First-principles data

Crystal & Case & Theory & Remark & Lower bound of log10 of the oxidized-Cu-to-SiO$_2$ uptake-rate ratio at 150 °C & Lower bound of log10 of the oxidized-Cu-to-SiO$_2$ uptake-rate ratio at 250 °C & Lower bound of log10 of the oxidized-Cu-to-SiO$_2$ uptake-rate ratio at 350 °C & Upper limit of the common logarithm of the ratio of the uptake rate on oxidized copper to that on SiO$_2$ at 150 °C & Upper limit of the common logarithm of the ratio of the uptake rate on oxidized copper to that on SiO$_2$ at 250 °C & Upper limit of the common logarithm of the ratio of the uptake rate on oxidized copper to that on SiO$_2$ at 350 °C \\
\hline
Cu with native oxide, represented by Cu$_2$O(100) bearing 5.6 bridging OH/nm², compared to a-SiO$_2$ bearing 4.1 OH/nm² & initial uptake of tricarbonyl(trimethylenemethane)ruthenium after the inhibitor trimethoxy(propyl)silane (100 Pa; a full layer wherever it stays), precursor at 10 Pa & transition-state theory on rev-vdW-DF2//r2SCAN+rVV10 (no better than guessing on published processes) & this method missed its lab check on sticking probabilities; first steps on ideal surfaces, not a film's selectivity; one patch of a glass that a learned potential made; the limits are for a further step that takes 1 s or no time; the reference surface relaxed to a lower form; the slab has a lower form; this approach missed its lab check on selectivity; uptake on oxidised Cu may be too low & -7.6 & -7.0 & -5.8 & -1.4 & 1.2 & 3.2 \\